wurtzite GaN (P6_3mc, no. 186), Mg substitutional on Ga adjacent to the N vacancy, most stable configuration of each charge state by DD-r2SCAN (remark: not checked against measurements) -> charge-state +2 relaxation volume, Fermi level pinned to the valence band edge 11.9 Å³, V_rel (q = +2, EF = CBM) 24.0 Å³, dE_f/dε_∥ ((001) biaxial strain, tension positive, charge state +2, EF = E_VBM) -311 meV/%, strain derivative of the defect formation energy for uniaxial stress along [100] (tensile strain positive), charge state +2, EF at the VBM, minimum over defect orientations -120 meV/%, max ∂E_form/∂ε for [100] uniaxial stress, tension positive, maximum taken over orientations, charge state q = +2, εF = VBM -97 meV/%
4H-SiC (P63mc), interstitial Al, in the lowest form on its migration path by PBEsol (remark: not checked against measurements) -> charge-state +3 relaxation volume, Fermi level pinned to the valence band edge 11.8 Å³, V_rel (q = +3, EF = CBM) 12.3 Å³
Si-I, vacancy adjacent to a H interstitial defect, most stable configuration of each charge state by r²SCAN -> relaxation volume in charge state 0 -8.1 Å³, minimum dE_f/dε over defect orientations for biaxial tensile strain in the (001) plane, charge state 0 7 meV/%, maximum dE_f/dε over defect orientations for biaxial tensile strain in the (001) plane, charge state 0 172 meV/%, strain derivative of the defect formation energy for uniaxial stress along [110] (tensile strain positive), charge state 0, minimum over defect orientations -15 meV/%, dE_f/dε for uniaxial stress ∥ [110] (ε > 0 in tension, q = 0, max. over orientations) 171 meV/%
w-AlN, H interstitial defect, at the lowest point of the migration energy curve by HSE06 (remark: a rival form or path lies close; not checked against measurements) -> charge-state +1 relaxation volume, Fermi level pinned to the valence band edge 5.4 Å³, V_rel (q = +1, EF = CBM) 12.4 Å³
bixbyite In2O3, Ge interstitial defect, at the lowest point of the migration energy curve by HSE06 (remark: depends on the cell's size; a rival form or path lies close; not checked against measurements) -> charge-state +4 relaxation volume, Fermi level pinned to the valence band edge 28.5 Å³, V_rel (q = +4, EF = CBM) 52.3 Å³
monoclinic HfO2, oxygen divacancy, most stable configuration of each charge state by r²SCAN (remark: the pair may not be bound; not checked against measurements) -> charge-state +3 relaxation volume, Fermi level pinned to the valence band edge -1.0 Å³, V_rel (q = +3, EF = CBM) 1.6 Å³
monoclinic ZrO2, Mg interstitial defect, at the lowest point of the migration energy curve by HSE06 (remark: a rival form or path lies close; not checked against measurements) -> charge-state +2 relaxation volume, Fermi level pinned to the valence band edge 7.4 Å³, V_rel (q = +2, EF = CBM) 6.3 Å³
α-Al2O3, W interstitial defect, most stable configuration of each charge state by HSE06 (remark: not checked against measurements) -> charge-state +2 relaxation volume, Fermi level pinned to the valence band edge 21.2 Å³, V_rel (q = +2, EF = CBM) 37.6 Å³
hexagonal La2O3 (P-3m1), Co on La's site, in its lowest form at each charge by HSE06 (remark: not checked against measurements) -> charge-state -2 relaxation volume, Fermi level pinned to the valence band edge 6.0 Å³, V_rel (q = -2, EF = CBM) 4.3 Å³
InGaZnO4 (P2/m), In on Ga's site, with its cations ordered, in its lowest form at each charge by r²SCAN (remark: not checked against measurements) -> relaxation volume in charge state 0 8.8 Å³, slope of the defect formation energy versus biaxial strain in the (001) plane (tensile positive) for charge state 0 -63 meV/%, strain derivative of the defect formation energy under uniaxial tension along [100], charge state 0 -11 meV/%